DFT results

compound	symmetry	system	functional	result
Ba2OSe	Pmmn	-	r²SCAN+rVV10	energy above competing phases 25 meV/atom
Se2S	P21/c	temperature: 900, bands: hse06, carriers: electrons, doping: 19	perturbation theory (r²SCAN)	electronic permittivity, as AMSET was given it 6.0